Computed values

2D heterostructure antimony telluride/zirconium nitride chloride
functional: HSE06 with r2SCAN's spin-orbit shift
computed lower sheet's gap: 2.881 eV
computed upper sheet's gap: 0.718 eV

PdPb2/zinc oxide (000-1) metal-semiconductor junction
functional: r²SCAN
interface energy: 1.03 J/m²

tetragonal Ba3In2O6(001) deposited on cubic zirconia(111)
functional: r2SCAN+rVV10 with HSE06 band edges
valence offset (film less substrate): -0.14 eV
conduction offset (film less substrate): -3.02 eV

Ca0.5Pb0.5ZrO3/Sr0.5Ca0.5Zr0.75Ti0.25O3 on Sr0.5Ca0.5Zr0.75Ti0.25O3(001)
functional: a dielectric-dependent hybrid with spin–orbit coupling
hole barrier from the first layer into the second: 1.378 eV
computed first layer's gap: 4.305 eV
computed second layer's gap: 4.876 eV